Calculated properties

RbKNb2O6 (Amm2), 1 + 1 superlattice
functional: hybrid DFT (HSE06)
mean electron effective mass: 0.58 electron masses

YLuH2ClI3 (P3m1), superlattice, 2/2 stacking
functional: rVV10
mean electron effective mass: 1.13 electron masses

ZrO2 (P42/nmc)
functional: DFT (PBEsol)
mean electron effective mass: 0.76 electron masses

KTiO3 (C2/m)
functional: DFT (r2SCAN)
remark: doubtful
mean electron effective mass: 1.39 electron masses

CsScCdS3 (Cmcm)
functional: AM05
mean electron effective mass: 1.46 electron masses

CsRb3Pt2Bi2Sb2 (Amm2), 1 + 1 superlattice
functional: DFT (r2SCAN)
mean electron effective mass: 0.24 electron masses

InGa2AsPSb (Pmn21), superlattice, 2/2 stacking
functional: DFT (r2SCAN)
remark: doubtful: the gap is so narrow that the bands may be inverted
mean electron effective mass: 0.04 electron masses

InBr (Fm-3m)
functional: TASK
mean electron effective mass: 0.31 electron masses

wurtzite-derived Zn2SbN3
functional: hybrid DFT (HSE06)
mean electron effective mass: 0.14 electron masses

Li2TaNbFe2Sn2 (P-4m2), superlattice, 1/1 stacking
functional: HLE16
mean electron effective mass: 0.38 electron masses

Ca2CdZnSe2S2 (Pmm2), superlattice, 1/1 stacking
functional: SOGGA
mean electron effective mass: 0.22 electron masses

Al2Te3 (I41md)
functional: hybrid DFT (HSE06)
mean electron effective mass: 0.39 electron masses

AgAlCl3I (P1)
functional: DFT (PBEsol)
mean electron effective mass: 0.41 electron masses

wolframite-type MgWO4
functional: hybrid DFT (HSE06)
mean electron effective mass: 2.13 electron masses

cubic CaSiO3 perovskite (Pm-3m)
functional: hybrid DFT (HSE06)
mean electron effective mass: 0.38 electron masses

InSeH (Pm)
functional: rev-vdW-DF2
mean electron effective mass: 0.23 electron masses